Calculations on MnCoPdNi [Pmmm, orthorhombic] (-3% (100) biaxial strain) with DFT-PBE (remark: doubtful) yield a spin polarization P close to the Fermi level of -41.88 %.